When a dangling bond on a Si atom with two Si-Ge bonds and one Si-O bond near the interface of a HfO2/SiO2 gate stack on Si0.75Ge0.25(001) pseudomorphically strained to Si (0.4 Å into the Si0.75Ge0.25 from interface 4, the lower (001) face of Si0.75Ge0.25 against SiO2, total charge 0, reaction: among the atoms of Si-H + HCl, a step that breaks Si-H, O-H and Hf-Cl and forms Si-Cl and H-H) is calculated with r2SCAN (remark: one path at one site in one model; the products have a lower arrangement; not checked against measurements), the energy of the final state relative to the neutral passivated site alone and HCl in the gas is -0.50 eV.